Simulation summary

compound, symmetry, case, method, ionisation energy [eV]
β-Ga2O3, C2/m, "(100) surface, 17.9 Å film", r²SCAN, 7.41